First-principles data

the reaction Cu(P(CH3)3)(Cp)* + H* → Cu(P(CH3)3)* + CpH* on Al-terminated θ-CuAl2(001) was studied in harmonic transition-state theory on optB88-vdW//rev-vdW-DF2 (remark: the same calculation in rev-vdW-DF2 missed its lab check on barriers; only an estimate, as no saddle converged), where its lg(k_f/s⁻¹) at 200 °C, site-normalised, unit coverages equals 8.7, its lg(k_f/s⁻¹) at 300 °C, site-normalised, unit coverages equals 9.2, its lg(k_f/s⁻¹) at 400 °C, site-normalised, unit coverages equals 9.5 and its log10 of the reverse rate constant in s⁻¹ at 300 °C, per site at unit coverages equals 1.3.
O_i defect in amorphous In-Ga oxide, cation ratio In:Ga = 2:1 (site relaxing to an O–O peroxide dimer in the 0 charge state, with neighbors Ga at 1.90 Å and In at 2.28 Å on one end, Ga at 1.89 Å and In at 2.48 Å on the other) was studied in r2SCAN meta-GGA (remark: a learned potential made the glass; not checked against measurements, and a related check on crystals missed; the RPA puts such levels lower in energy; one site in one model), where its trap depth E_c − E_t (0/2-) equals 0.59 eV.
OH(ads) → H(ads) + O(ads) on Ir(111) with 9.7 O atoms per nm² preadsorbed (lateral cell area: 1.03 nm²) was studied in rev-vdW-DF2 (remark: this method missed its lab check on clean surfaces' barriers; the layer rearranges into a higher form than its reference, and a lower one may exist; the barrier may be too high, as the path starts above the reactants' lowest state; the search may have missed a lower arrangement of the layer), where its reaction barrier measured from the adsorbed reactant equals 1.67 eV and its reverse activation energy relative to the separately adsorbed products equals 0.81 eV.
Within DFT-LDA, rutile-type TiO2 ((101) film at +3% biaxial strain, space group P1, the ideal rutile cell's axes, single domain at 0 K and fixed strain) (remark: the same calculation in r2SCAN+rVV10 missed its lab check; undoped rutile TiO2 comes out much too soft) is found to have a mean static relative permittivity of 289, a static dielectric constant ε_s normal to the film plane of 254, a static κ along the a axis of 196, a b-axis static dielectric constant of 174 and a c-axis static dielectric constant of 496.
A C atom (in CHO2; bonded to H and 2 O) of reacted HCOOH (split into CHO2 (on Hf) and H (on O)) on clean monoclinic HfO2(-111) slab (adsorbed at an areal density of 0.76/nm²) was studied in HSE06 ΔSCF on r²SCAN+rVV10 geometries (remark: its lab check passed, but had no case like this; other products may be lower; less sure, as electrons probably drifted into a level that the hole pulls down), where its C 1s binding energy (referenced to the vacuum level of the adsorbate-free surface, calibrated to one measured line) equals 294.48 eV.
Within r²SCAN+rVV10//rev-vdW-DF2, CH3CHCHCH2 adsorbed on Ru(0001) (remark: the same calculation in rev-vdW-DF2 missed its lab check) is found to have an E_f (vs. CH4(g), H2(g)) of 2.27 eV.
outdiffusion of atomic oxygen at the nickel/silicon-terminated NiSi(111) surface (axes b < a < c, the most weakly bound atom of an adsorbed layer of 10.4 O atoms/nm² (8 per cell), with the others left on the surface, from its most stable site up to 2.15 Å deep to that on the surface) was studied in BEEF-vdW + harmonic transition-state theory on rescaled rev-vdW-DF2 geometries and vibrations (remark: not checked against measurements; the layer reconstructs the surface, and other reconstructions may be lower; metastable, as a structure with another adatom moved lies lower; the saddle leads to a state with another adatom moved), where its rate constant at 200 °C expressed as log₁₀(k/s⁻¹) equals 6.1, its rate constant at 300 °C expressed as log₁₀(k/s⁻¹) equals 7.3 and its rate constant at 400 °C expressed as log₁₀(k/s⁻¹) equals 8.1.
the isolated neutral Ga–Pt diatomic system (most stable electronic state found, plus sign indicates excess positive charge on the Pt side) was studied in scalar-relativistic r²SCAN, where its dipole moment at a separation of 0.8 Å equals -1.19 D, its dipole moment at a separation of 0.9 Å equals -0.70 D, its dipole moment at a separation of 1 Å equals -0.25 D, its dipole moment at a separation of 1.1 Å equals -1.35 D, its dipole moment at a separation of 1.2 Å equals -0.97 D and its dipole moment at a separation of 1.3 Å equals -0.90 D.
Within PBEsol (partly with r²SCAN force constants) + T-matrix and Boltzmann transport, As_{Si} in β-SiC (N_defect = 1e20 cm^-3, charge state +1, free-carrier scattering omitted) (remark: the same calculation in r2SCAN missed its lab check on dopants that give free carriers; the defect's scattering is probably a little low) is found to have a mean inverse phonon lifetime at 2 THz from defect-induced force-constant changes alone of 0.0033 ns⁻¹, a mean inverse phonon lifetime at 3 THz from defect-induced force-constant changes alone of 0.024 ns⁻¹, a mean inverse phonon lifetime at 4 THz from defect-induced force-constant changes alone of 0.093 ns⁻¹, a mean inverse phonon lifetime at 6 THz from defect-induced force-constant changes alone of 0.54 ns⁻¹, a mean inverse phonon lifetime at 8 THz from defect-induced force-constant changes alone of 2.8 ns⁻¹ and a mean inverse phonon lifetime at 12 THz from defect-induced force-constant changes alone of 3.1 ns⁻¹.
Within r²SCAN+rVV10 with HSE06 band edges, Te_{Se} in 2H-WSe2 (P6_3/mmc, #194) (best-case growth conditions for incorporation, μ_Te = -0.17 eV and μ_Se = -0.92 eV with the elemental standard states as zero) (remark: not checked against measurements) is found to have a formation energy in the 0 charge state with the Fermi level at the valence band maximum of 0.17 eV and a defect formation energy E^f for a mid-gap Fermi level of 0.17 eV.
S_{C} in diamond (C) (N_defect = 1e20 cm^-3, charge state +2, free-carrier scattering omitted) was studied in r²SCAN + T-matrix and Boltzmann transport (remark: this method missed its lab check on dopants that give free carriers), where its mean defect-induced phonon scattering rate at 4 THz equals 0.15 ns⁻¹, its mean defect-induced phonon scattering rate at 6 THz equals 0.84 ns⁻¹, its mean defect-induced phonon scattering rate at 8 THz equals 3.3 ns⁻¹, its mean defect-induced phonon scattering rate at 12 THz equals 55 ns⁻¹, its mean defect-induced phonon scattering rate at 16 THz equals 140 ns⁻¹ and its mean defect-induced phonon scattering rate at 24 THz equals 72 ns⁻¹.
Within r²SCAN on r²SCAN+rVV10 geometries, niobium-doped 2H-WSe2 (P63/mmc) at a doping concentration of 2.0×10²¹ cm⁻³ (12.5% of W sites) (layered bulk, neutral dopants in a periodic supercell, undoped r2SCAN+rVV10 lattice parameters, without SOC) (remark: not checked against measurements) is found to have a folding-corrected band slope dE/dk at the Fermi surface relative to the undoped band's of 0.95, a band-unfolding weight on the Fermi surface of 90 %, a Nb-projected weight of the band at E_F of 13 % and a projection of the pristine host band onto the atom the dopant replaces, at the Fermi surface of 9.4 %.
the gas-phase dissociation Ru(Me-amd)2(CO)2 → Ru(Me-amd)2(CO) + CO (Me-amd: N,N'-dimethylacetamidinato) was studied in r²SCAN-D4//ωB97X-D3(BJ) (remark: not checked against measurements), where its bond cleavage energy at 0 K equals 2.06 eV.
Within transition-state theory on optB88-vdW//r²SCAN+rVV10, the reaction N-H* + SiMe(NMe2)3 → N-SiMe(NMe2)2* + HNMe2 (SiMe(NMe2)3 = tris(dimethylamino)(methyl)silane) on amorphous Si3N4 with 4.3 NH2 and 4.3 NH per nm² (1.16 nm² cell, gas at 10 Pa) (remark: not checked against measurements; its edge-sharing tetrahedra may be unusually reactive; one patch of a glass that a learned potential made; the slab has a lower form) is found to have a −k_B d ln k_des/d(1/T) of the gaseous product at 250 °C of 0.45 eV and a 250 °C desorption rate constant of the gaseous product, as log10(k/s⁻¹) of 11.9.
The reaction Si-H* + SiH3(NiPr2) → Si-SiH3* + HNiPr2 (ligand exchange on a hydrogen-ended surface) on 2×1-reconstructed Si(100) with each dimer atom terminated by one H (lateral cell area of 1.18 nm²) was studied in r²SCAN+rVV10, where its ZPE correction to the activation barrier, relative to the adsorbed state equals 0.09 eV, its difference in zero-point energy between the transition state and the separated reactants equals 0.10 eV, its ΔZPE_ads before reaction equals 0.01 eV and its ΔZPE of reaction (separated reactants → separated products) equals 0.07 eV.
the decomposition SiClI2* → SiI2* + Cl* over Si-terminated IrSi(011), indexed with b < a < c was studied in optB88-vdW//rev-vdW-DF2 (remark: not checked against measurements), where its ΔE of reaction with adsorbates at infinite separation equals -0.65 eV.
Within r²SCAN+rVV10, polar orthorhombic (Pca21) ZrO2 with Nb on 6.25% of the cation sites and N on 3.12% of the anion sites (stress-free, one quasi-random Zr30Nb2O62N2 cell, single domain, axis 1 the long one and 3 along the polarization as counted from fluorite) is found to have a frozen-ion piezoelectric constant e33 of 0.66 C m⁻², an ionic contribution to the piezoelectric coefficient e33 of -2.35 C m⁻² and a C33 (clamped-ion) of 429 GPa.
Within r²SCAN+rVV10, an AP-stacked MoS2/WS2 vdW heterobilayer (bottom → top, AbA BaB) (anions in capital letters, lowest plane first, strained to remove the lattice mismatch, gate-doped equally from both sides, carrier distribution at 300 K, atoms not allowed to move) (remark: not checked against measurements; rough if the carriers fill a light pocket) is found to have an E_F relative to the VBM (p_s = 3×10¹³ cm⁻²) of -73 meV, an E_F relative to the VBM (p_s = 1×10¹³ cm⁻²) of -11 meV, an E_F relative to the VBM (p_s = 0.3×10¹³ cm⁻²) of 29 meV, a height of the Fermi level above the bottom of the conduction band at 0.3×10¹³ electrons per square centimeter of -26 meV, a height of the Fermi level above the bottom of the conduction band at 1×10¹³ electrons per square centimeter of 15 meV and a height of the Fermi level above the bottom of the conduction band at 3×10¹³ electrons per square centimeter of 56 meV.
The etch step (*Ge)GeCl3 → *GeCl + GeCl2(g) (GeCl2 leaving; once the site has reacted with 2 Cl2) on Ge(100)(2×1)-Cl, one Cl atop each dimer atom (A = 1.28 nm² per surface cell) was studied in r²SCAN+rVV10 (remark: includes the strain of a crowded layer), where its ZPE correction to E_a equals -0.02 eV and its ΔZPE of reaction with the products at infinite separation equals -0.04 eV.
Si(OSiH3)2(CH3)–OSiH3 + H2F3⁻(aq) (Si–O cleavage, low-k SiCOH cluster model) (3 added explicit waters, c(etchant) = 1 mol/L, along the associative path) was studied in ωB97M-V/SMD//B3LYP-D4 (remark: this method missed its lab check), where its contribution of the gas-phase electronic energy to Δ‡G at T = 25 °C equals -85.3 kJ/mol, its continuum solvation correction ΔΔG_solv to the free-energy barrier at 25 °C equals 69.7 kJ/mol, its zero-point vibrational energy (ZPVE) contribution to the Gibbs energy of activation at 25 °C equals 15.4 kJ/mol, its thermal enthalpy contribution to the Gibbs free energy of activation at 25 °C equals -5.0 kJ/mol and its −TΔ‡S (25 °C) equals 70.7 kJ/mol.
Within LAK on r²SCAN geometries, an O atom (bonded to 3 In and 1 Zn; 3.33 Å from the defect) at interstitial H (charge -1; as H on metal; nearest metals In at 1.9 Å, In at 2.3 Å, In at 2.9 Å, Ga at 3.1 Å and Ga at 3.4 Å) in amorphous 10:1:1 indium-gallium-zinc oxide (remark: such values missed their lab check; a learned potential made the glass; usually not the lowest form at this charge) is found to have a ¹⁷O C_Q of -0.75 MHz.
Within r²SCAN+rVV10, the reaction Ru(EtCp)2 → C14H17Ru* + H* (by C-H scission; Ru(EtCp)2 = bis(ethylcyclopentadienyl)ruthenium) at a full inhibitor layer of acetylacetone (enol) (bound by Hacac → C5H7O2* + ½ H2; 2.7 per nm²) on Cu(111) (clean surface) (slab cell with a surface area of 1.48 nm²) (remark: an unconfirmed saddle; the inhibitors move aside, over an unknown barrier) is found to have a Bader charge on the reacting Cu atom in the transition state of 0.17 e, a Bader charge on the reacting C atom in the transition state of -0.28 e and a Bader charge on the reacting H atom in the transition state of -0.04 e.
the L12 Al3Sc(111) / 11.5 F atoms per nm² / L12 Al3Sc(111) junction (listed from the bottom up, close-packed rows parallel, the two leads twinned) was studied in RPBE (remark: the same calculation in r2SCAN missed its lab check; an idealized interface; the parted faces rebuild; a lower structure may exist), where its work of separation W_sep at the weakest plane equals 0.48 J m-2.
Within ωB97M-V/SMD//B3LYP-D4, the breaking of the W-O bond in a cluster model of WO3, WO2(OH)-OWO2OH, on reaction with Cl⁻ in the aqueous phase (extra explicit waters: 3, etchant: 1 M, path: new group binds to the metal first) (remark: this method missed its lab check; includes the metal's uptake of water; the metal may hold too few waters; forms with a further bridge, which can be much lower, were left out) is found to have a G(product complex) − G(separated reactants) at 25 °C of 7.0 kJ/mol.
Within transition-state theory on rev-vdW-DF2//r²SCAN+rVV10, the reaction O-[C3H9Si]* + CoCp2 → O-Co(C5H5)* + [C3H9Si]C5H5 (CoCp2 = bis(cyclopentadienyl)cobalt) at a full inhibitor layer of (dimethylamino)trimethylsilane (bound by SiMe3(NMe2) + H* → SiC3H9* + C2H7N; 2.8 per nm²) on amorphous SiO2 with 4.1 OH per nm² (1.45 nm² cell, gas at 10 Pa) (remark: not checked against measurements; from a constrained structure, not a true saddle; one patch of a glass that a learned potential made; the slab has a lower form; with estimated vibrations) is found to have a log10 of the first-order rate constant for reaction of the adsorbed species, in s⁻¹, at 250 °C of -22.5.
Within B3LYP-D4/C-PCM with no outer waters, aqueous [Al(C6H6O7)(H2O)3]⁺ (octahedral, singlet, ligand bound by 1 alcohol OH and 2 carboxyl O, protonated at carboxyl O and coordinated alcohol O; ligand, in any protonation state: citrate) is found to have a highest ν_harm of 3806 cm-1.
Within DFT (PBEsol), anatase TiO2 with 3 Ga for Ti and 3 Ta for Ti in 8 formula units (one quasi-random cell, stress-free, space group P1, the ideal anatase cell's axes a ≤ b, single domain at 0 K and fixed strain) (remark: the same calculation in r2SCAN+rVV10 missed its lab check) is found to have a mean static relative permittivity of 26.1, a static κ along the a axis of 21.1, a b-axis static dielectric constant of 40.5 and a c-axis static dielectric constant of 16.6.
An O atom (bonded to 2 In, 1 Ga and 1 Zn at 1.93 to 2.39 Å) in InGaZnO4 in a low-density amorphous state at 5.24 g/cm³ (quenched sample no. 7, free of defects) was studied in r2SCAN meta-GGA (remark: such values missed their lab check; a learned potential made the glass), where its ¹⁷O C_Q equals 2.39 MHz and its asymmetry parameter η of the electric field gradient tensor equals 0.56.
Hf_{Zr} in zircon (ZrSiO4) (best-case growth conditions for incorporation, μ_Hf = -2.12 eV and μ_Zr = -1.96 eV with the elemental standard states as zero) was studied in r²SCAN with HSE06 band edges (remark: not checked against measurements), where its formation energy in the 0 charge state with the Fermi level at the valence band maximum equals 0.01 eV and its defect formation energy E^f for a mid-gap Fermi level equals 0.01 eV.
An O atom (neighbours Ga at 1.87 Å (which has 4 O), In at 2.12 Å (5 O), In at 2.15 Å (5 O)) in amorphous 2:2:1 indium-gallium-zinc oxide (pristine, quenched model 2, 1 eV broadening, energies calibrated against the measured ZnO peak) was studied in r²SCAN with a full core hole (remark: such values missed their lab check; a learned potential made the glass), where its O K-edge XANES onset energy at σ = 0.25 Mb equals 531.62 eV, its O K-edge absorption centroid position in the 528–548 eV window equals 538.54 eV, its O K-edge XANES peak energy (peak 1 of 4) equals 533.3 eV, its position of the 2nd of 4 oxygen K-edge absorption peaks equals 536.7 eV, its position of the 3rd of 4 oxygen K-edge X-ray absorption peaks equals 538.9 eV and its O K-edge XAS peak position (4th of 4 peaks) equals 544.9 eV.
A metal with a share of the trapped electrons at an O vacancy (charge 0) in indium zinc oxide (amorphous, 1 In per 1 Zn) was studied in r²SCAN ΔSCF (remark: not checked against measurements; a learned potential made the glass; some sites may ionize in a larger cell; some sites aren't minima in HSE06; some sites include a lasting rearrangement of the glass), where its In 3d BE shift vs. the defect-free film's In mean (average of the 4 sites with 5 O as bonded neighbors) equals -0.16 eV, its mean Zn 2p core-level binding-energy shift over 8 Zn sites (relative to the Zn mean in the defect-free film) equals 0.16 eV, its Zn 2p BE shift vs. the defect-free film's Zn mean (lowest of 8 Zn sites) equals -0.12 eV, its Zn 2p binding energy minus its mean over Zn atoms in the defect-free film, highest of 8 sites where the atom in question is Zn equals 0.46 eV and its dispersion (1 s.d.) of zinc 2p core-level shifts among the 8 such sites occupied by zinc equals 0.22 eV.
A surface Y atom (bonded to 5 O; 1.4 Å below the adsorbate-free surface's top heavy atom) beside the adsorbed product of the step O-H* + HfCl4 → O-HfCl3* + HCl on hydroxylated bixbyite Y2O3(111), with 3.1 bridging OH per nm² (coverage 0.52 per nm²) was studied in PBEsol ΔSCF on r²SCAN+rVV10 geometries (remark: its lab check passed, but had no case like this; its calibration, in a metal, may not carry over; the product may have lower forms; less sure for a transition metal in a compound), where its Y 3d5/2 binding energy (referenced to the vacuum level of the adsorbate-free surface, calibrated to one measured line) equals 160.18 eV.